Calculated properties

r2SCAN run on Mg₃Ga₁₂Sn in P4/mmm finished: ħω_p (intraband, unscreened) = 8.32 eV, smallest eigenvalue of the unscreened plasma frequency tensor = 7.66 eV, energy of the lowest plasmon mode = 13.63 eV, plasmonic quality factor −ε1/ε2 at 633 nm = 2.4, solar absorptance at zero transmittance = 10 %, luminous transmittance of a 10 nm thick film = 10 %
r2SCAN run on Y₄ScAl₅ in P4/mmm finished: ħω_p (intraband, unscreened) = 3.39 eV, smallest eigenvalue of the unscreened plasma frequency tensor = 2.84 eV, energy of the lowest plasmon mode = 13.84 eV, plasmonic quality factor −ε1/ε2 at 633 nm = 0.07, solar absorptance at zero transmittance = 42 %, luminous transmittance of a 10 nm thick film = 17 %
r2SCAN+rVV10 run on K(NH3)2S in C2/c finished: ħω_p (intraband, unscreened) = 2.71 eV, smallest eigenvalue of the unscreened plasma frequency tensor = 0.02 eV, energy of the lowest plasmon mode = 2.30 eV, interband threshold energy Eib = 2.70 eV, optical transparency window width ΔE above the plasmon = 0.40 eV, solar absorptance at zero transmittance = 72 %
r2SCAN run on Th₆Mn₂₃ in Fm3̄m finished: ħω_p (intraband, unscreened) = 2.10 eV, energy of the lowest plasmon mode = 13.94 eV, plasmonic quality factor −ε1/ε2 at 633 nm = 0.21, solar absorptance at zero transmittance = 39 %, luminous transmittance of a 10 nm thick film = 21 %, interband ε2 averaged over 800–2500 nm = 49
r2SCAN run on Pt₆ZnGa in P4/mmm finished: ħω_p (intraband, unscreened) = 5.53 eV, smallest eigenvalue of the unscreened plasma frequency tensor = 5.43 eV, energy of the lowest plasmon mode = 21.18 eV, solar absorptance at zero transmittance = 37 %, luminous transmittance of a 10 nm thick film = 12 %, hyperbolic bandwidth = 0.00 eV
r2SCAN run on Mg₇Pt₂Au₂ in Imm2 finished: ħω_p (intraband, unscreened) = 5.33 eV, smallest eigenvalue of the unscreened plasma frequency tensor = 4.82 eV, energy of the lowest plasmon mode = 9.89 eV, plasmonic quality factor −ε1/ε2 at 633 nm = 1.1, solar absorptance at zero transmittance = 25 %, luminous transmittance of a 10 nm thick film = 30 %
r2SCAN run on Ta3W4 in I4/mmm finished: ħω_p (intraband, unscreened) = 6.83 eV, smallest eigenvalue of the unscreened plasma frequency tensor = 6.15 eV, plasmonic quality factor −ε1/ε2 at 633 nm = 0.05, solar absorptance at zero transmittance = 37 %, luminous transmittance of a 10 nm thick film = 21 %, hyperbolic bandwidth = 0.00 eV
r2SCAN run on Sc3Mg2Pd3 in Immm finished: ħω_p (intraband, unscreened) = 4.87 eV, smallest eigenvalue of the unscreened plasma frequency tensor = 4.37 eV, energy of the lowest plasmon mode = 11.03 eV, plasmonic quality factor −ε1/ε2 at 633 nm = 0.96, solar absorptance at zero transmittance = 35 %, luminous transmittance of a 10 nm thick film = 49 %
r2SCAN run on Sc₅RhIr₄ in P4/mmm finished: ħω_p (intraband, unscreened) = 3.46 eV, smallest eigenvalue of the unscreened plasma frequency tensor = 3.33 eV, energy of the lowest plasmon mode = 11.69 eV, plasmonic quality factor −ε1/ε2 at 633 nm = 0.78, solar absorptance at zero transmittance = 38 %, luminous transmittance of a 10 nm thick film = 42 %
r2SCAN run on YbPuRu₂ in R3̄m finished: ħω_p (intraband, unscreened) = 3.83 eV, smallest eigenvalue of the unscreened plasma frequency tensor = 3.69 eV, energy of the lowest plasmon mode = 16.14 eV, solar absorptance at zero transmittance = 43 %, luminous transmittance of a 10 nm thick film = 20 %, hyperbolic bandwidth = 0.00 eV
r2SCAN run on Zn₄In₂Ga₅ in C2/m finished: ħω_p (intraband, unscreened) = 6.10 eV, smallest eigenvalue of the unscreened plasma frequency tensor = 5.65 eV, energy of the lowest plasmon mode = 12.66 eV, plasmonic quality factor −ε1/ε2 at 633 nm = 1.1, solar absorptance at zero transmittance = 18 %, luminous transmittance of a 10 nm thick film = 11 %
r2SCAN run on BaAuSn₂ in C2/c finished: ħω_p (intraband, unscreened) = 3.28 eV, smallest eigenvalue of the unscreened plasma frequency tensor = 2.69 eV, energy of the lowest plasmon mode = 11.27 eV, solar absorptance at zero transmittance = 45 %, luminous transmittance of a 10 nm thick film = 23 %, hyperbolic bandwidth = 0.00 eV
r2SCAN run on Y₂Sc₂O in P4/mmm finished: ħω_p (intraband, unscreened) = 3.35 eV, smallest eigenvalue of the unscreened plasma frequency tensor = 3.16 eV, energy of the lowest plasmon mode = 8.35 eV, plasmonic quality factor −ε1/ε2 at 633 nm = 0.08, solar absorptance at zero transmittance = 46 %, luminous transmittance of a 10 nm thick film = 35 %
r2SCAN run on PdCu₂Zn₈ in Imm2 finished: ħω_p (intraband, unscreened) = 6.74 eV, smallest eigenvalue of the unscreened plasma frequency tensor = 5.52 eV, energy of the lowest plasmon mode = 12.82 eV, plasmonic quality factor −ε1/ε2 at 633 nm = 0.57, solar absorptance at zero transmittance = 25 %, luminous transmittance of a 10 nm thick film = 23 %
r2SCAN run on Ba₂AgAu₃In₄ in P4̄m2 finished: ħω_p (intraband, unscreened) = 4.28 eV, smallest eigenvalue of the unscreened plasma frequency tensor = 3.58 eV, energy of the lowest plasmon mode = 9.80 eV, plasmonic quality factor −ε1/ε2 at 633 nm = 0.76, solar absorptance at zero transmittance = 35 %, luminous transmittance of a 10 nm thick film = 31 %
r2SCAN run on LaRuGe2Si in I4mm finished: ħω_p (intraband, unscreened) = 4.20 eV, smallest eigenvalue of the unscreened plasma frequency tensor = 3.72 eV, energy of the lowest plasmon mode = 15.43 eV, plasmonic quality factor −ε1/ε2 at 633 nm = 0.01, solar absorptance at zero transmittance = 44 %, luminous transmittance of a 10 nm thick film = 21 %
r2SCAN run on SrLa₂Ag₆ in P6/mmm finished: ħω_p (intraband, unscreened) = 4.22 eV, smallest eigenvalue of the unscreened plasma frequency tensor = 3.59 eV, energy of the lowest plasmon mode = 9.75 eV, plasmonic quality factor −ε1/ε2 at 633 nm = 0.80, solar absorptance at zero transmittance = 34 %, luminous transmittance of a 10 nm thick film = 41 %
r2SCAN run on Ta₂NbAl in P4/mmm finished: ħω_p (intraband, unscreened) = 4.16 eV, smallest eigenvalue of the unscreened plasma frequency tensor = 3.91 eV, energy of the lowest plasmon mode = 18.85 eV, solar absorptance at zero transmittance = 40 %, luminous transmittance of a 10 nm thick film = 14 %, hyperbolic bandwidth = 0.00 eV
r2SCAN run on La₃Ni₂As₂N₃ in I4/mmm finished: ħω_p (intraband, unscreened) = 3.00 eV, smallest eigenvalue of the unscreened plasma frequency tensor = 1.13 eV, energy of the lowest plasmon mode = 12.83 eV, solar absorptance at zero transmittance = 63 %, luminous transmittance of a 10 nm thick film = 45 %, hyperbolic bandwidth = 0.21 eV
r2SCAN run on YMgAu in P6̄2m finished: ħω_p (intraband, unscreened) = 3.90 eV, smallest eigenvalue of the unscreened plasma frequency tensor = 3.19 eV, energy of the lowest plasmon mode = 11.75 eV, plasmonic quality factor −ε1/ε2 at 633 nm = 0.44, solar absorptance at zero transmittance = 36 %, luminous transmittance of a 10 nm thick film = 26 %
r2SCAN run on MgRhSn in F4̄3m finished: ħω_p (intraband, unscreened) = 6.91 eV, energy of the lowest plasmon mode = 14.68 eV, plasmonic quality factor −ε1/ε2 at 633 nm = 0.82, solar absorptance at zero transmittance = 28 %, luminous transmittance of a 10 nm thick film = 39 %, interband ε2 averaged over 800–2500 nm = 26
r2SCAN run on TmAu3 in Pmmn finished: ħω_p (intraband, unscreened) = 5.19 eV, smallest eigenvalue of the unscreened plasma frequency tensor = 4.63 eV, energy of the lowest plasmon mode = 12.59 eV, plasmonic quality factor −ε1/ε2 at 633 nm = 0.57, solar absorptance at zero transmittance = 35 %, luminous transmittance of a 10 nm thick film = 33 %
r2SCAN run on Cu₄AuGa₂ in Immm finished: ħω_p (intraband, unscreened) = 7.69 eV, smallest eigenvalue of the unscreened plasma frequency tensor = 6.71 eV, energy of the lowest plasmon mode = 13.61 eV, plasmonic quality factor −ε1/ε2 at 633 nm = 0.98, solar absorptance at zero transmittance = 24 %, luminous transmittance of a 10 nm thick film = 28 %
r2SCAN run on TiVTc₂ in Fm3̄m finished: ħω_p (intraband, unscreened) = 6.76 eV, energy of the lowest plasmon mode = 11.07 eV, solar absorptance at zero transmittance = 37 %, luminous transmittance of a 10 nm thick film = 16 %, interband ε2 averaged over 800–2500 nm = 31